formula	system	method	remark	result
gallium zinc oxide (amorphous, 5 Ga per 1 Zn)	Ga atom (neighbours O at 1.83, 1.83, 1.89 and 1.92 Å; nearest metal Zn at 2.85 Å; 4.58 Å from the defect) at an O vacancy holding one H (charge 0; as H on metal; the missing O was bonded to 3 Ga; nearest metals Ga at 1.3 Å, Ga at 1.7 Å, Ga at 2.8 Å, Ga at 3.3 Å and Ga at 3.5 Å)	LAK on r2SCAN geometries	not checked against measurements; a learned potential made the glass; the isotropic part lacks core polarization; this form is never the stable one in HSE06	isotropic ⁶⁹Ga hyperfine interaction A_iso 73.9 MHz; smallest-magnitude ⁶⁹Ga A-tensor principal value 69.5 MHz; ⁶⁹Ga hyperfine tensor eigenvalue of second-largest magnitude 70.0 MHz; largest-magnitude ⁶⁹Ga A-tensor principal component 82.2 MHz
the reaction CH2CH* → CH2C* + H* on Si-terminated NbSi2(10-12)	-	harmonic transition-state theory on r2SCAN+rVV10//rev-vdW-DF2	the same calculation in rev-vdW-DF2 missed its lab check on barriers; the barrier may be far too high, as the path may not begin at the reactant's lowest pose	log10 k_fwd (s⁻¹) at 200 °C 4.4; log10 k_fwd (s⁻¹) at 300 °C 6.0; log10 k_fwd (s⁻¹) at 400 °C 7.0; log10 of the site-normalized backward rate constant in s⁻¹ at unit coverages, 300 °C 5.1
aqueous conversion of [Ce(NH3)(OH)(H2O)6]²⁺ (distorted square antiprismatic, doublet) to [Ce(NH3)(OH)(H2O)5]²⁺ (pentagonal bipyramidal, doublet)	balanced by liquid water	LC-ωPBE-D3(BJ)/SMD//B3LYP-D4 with no outer waters	not checked against measurements	standard Gibbs free energy change at 25 °C -2.4 kJ/mol
gas-phase dissociative electron attachment e⁻ + Al(vinyl)Cl2 → Al(vinyl)Cl + Cl⁻	-	r2SCAN-D4//ωB97X-D3(BJ)	not checked against measurements	thermochemical threshold at 0 K 1.47 eV
GaN	Pt_Ga	r2SCAN with HSE06 band edges	spin-orbit coupling matters here, and is left out; less sure for a partly filled d or f shell; a charge may not be stable; the host's gap may be too narrow	transition level ε(-/2-) measured from the VBM 3.10 eV; transition level ε(-/2-) measured down from the CBM 0.11 eV
clean RuAl(110) surface	surface Ru atom (bonded to 6 Al and 4 Ru, and to 2 C and Ni of the adsorbate; 0.2 Å above the adsorbate-free surface's top heavy atom; one of 2 alike) beside intact adsorbed NiCp2, coverage 1.00 per nm²	r2SCAN ΔSCF on r2SCAN+rVV10 geometries	its lab check passed, but had no case like this; partly dissociated, with a bond stretched by over 18%; its calibration, in a metal, may not carry over	Ru 3d5/2 core-level binding energy (CLBE, Fermi-level reference, aligned to one measured peak) 279.06 eV
gaseous GeCl3(Me-amd)	name: trichloro(N,N'-dimethylacetamidinato)germane	ωB97X-D3(BJ)	-	minimum bond angle θ(Cl–Ge–N) 91 deg; largest ∠Cl–Ge–N 162 deg; angle N-Ge-N 65 deg
AlN(0001), with NH2 on three in four of the top Al atoms and NH3 on the rest	etch step *Al + *NH2 + HF(g) + H2O(g) → *Al-F + H2O(g) + NH3(g) (HF turning NH2 into NH3, with H2O as the proton's relay), 1.00 nm² cell	HSE06-D3(BJ)//r2SCAN+rVV10	not checked against measurements; the polar slab has an unscreened field	E_coads (both molecules before reaction, negative when bound) -1.01 eV; ΔE (separated reactants → separated products) -1.55 eV; reaction energy before product desorption (relative to isolated reactants) 0.35 eV
MgO	migration of the Ga interstitial, path: the lowest for long-range travel, charge +1	DFT-r2SCAN	a rival form or path lies close; not checked against measurements	pressure derivative of the migration barrier, dE_m/dP 2.9 Å³; strain derivative of the migration barrier for biaxial strain in the (001) plane (tensile positive), minimum over orientations -213 meV/%; highest slope of migration energy vs. tensile biaxial strain in the (001) plane among hop orientations 43 meV/%; (∂Em/∂ε)_min over orientations, uniaxial stress along [110], tension positive -157 meV/%; highest change in migration barrier per unit tensile strain over all orientations, uniaxial stress along [110] 21 meV/%
decomposition of surface-bound CH3CH2CHC to surface-bound CH3CHCHC and hydrogen adatom on Ir(211)	-	rev-vdW-DF2	-	TS C···H distance (bond cleavage) 1.47 Å; imaginary frequency of the transition state (magnitude, rigid slab) 664 cm^-1; net Bader charge of the adsorbate at the transition state -0.21 e; ZPE difference between transition state and initial state -0.11 eV
hafnium-alloyed rutile TiO2 containing 1 Hf in place of Ti per 8 formula units	(101) film clamped to the lattice of RuO2, space group P-1	r2SCAN+rVV10	not checked against measurements; for one orientation of the dopants	mean bond distance around Ti 1.944 Å; minimum Ti bond distance d_min 1.895 Å; effective coordination number (ECoN) of Ti 5.9; maximum displacement of titanium atoms from their ideal sites 0.10 Å; mean bond distance around Hf 2.044 Å; minimum Hf bond distance d_min 2.021 Å
lone Pd adatom on a suspended h-BN sheet, one layer thick, with a tetravacancy of one N and its three neighbours, its 6 edge atoms replaced by O	-	RPBE on r2SCAN+rVV10 geometries	the same calculation in r2SCAN+rVV10 missed its lab check	saddle-point energy for permeation relative to the free atom 0.51 eV; transition-state energy for passing through the sheet, relative to an adatom on the pristine sheet 0.99 eV
bare Ru(0001) versus methylated amorphous SiO2 (a model of SiOCH), with 2.8 Si-CH3 and 1.4 OH per nm²	initial uptake of tricarbonyl(trimethylenemethane)ruthenium after the inhibitor 2,2,6,6-tetramethyl-3,5-heptanedione (enol) (100 Pa; a full layer wherever it stays), precursor at 10 Pa	transition-state theory on r2SCAN+rVV10 (no better than guessing on published processes)	this method missed its lab check on sticking probabilities; first steps on ideal surfaces, not a film's selectivity; one patch of a glass that a learned potential made; the limits are for a further step that takes 1 s or no time; the slab may have a lower form; this approach missed its lab check on selectivity; uptake on Ru(0001) is rough; uptake on SiOCH may be too low	lower bound on the orders of magnitude by which uptake is faster on Ru(0001) than on SiOCH at 250 °C -11.0; lower bound on the orders of magnitude by which uptake is faster on Ru(0001) than on SiOCH at 350 °C -9.3; upper limit of log10(R_Ru(0001)/R_SiOCH) for uptake at 250 °C -9.6; upper limit of log10(R_Ru(0001)/R_SiOCH) for uptake at 350 °C -6.0
gas-phase reaction GaH2(NEtMe) → GaH(NEtMe) + H	-	r2SCAN-D4//PBE0-D3(BJ)	not checked against measurements	BDE_298 330.2 kJ/mol
amorphous SiO2 with 4.1 OH/nm²	(cyclopentadienyl)tris(dimethylamido)zirconium adsorbed, 1.45 nm² cell	transition-state theory on r2SCAN+rVV10	not checked against measurements; one patch of a glass that a learned potential made; the slab has a lower form	Ea(molecular desorption, 250 °C) in the Arrhenius rate law 1.30 eV; log10(A_des / s⁻¹) for molecular desorption at 250 °C 21.4; lg(k_des/s⁻¹), molecular desorption, T = 150 °C 5.9; lg(k_des/s⁻¹), molecular desorption, T = 250 °C 8.9; lg(k_des/s⁻¹), molecular desorption, T = 350 °C 10.9; lg(k_des/s⁻¹), molecular desorption, T = 450 °C 12.4
C diffusion along the Σ3 (111)[1-10] symmetric tilt grain boundary in fcc Rh	-	RPBE	the same calculation in r2SCAN missed its lab check	barrier to interstitial diffusion of C along [1-10] 1.34 eV; barrier to interstitial diffusion of C along [11-2] 1.34 eV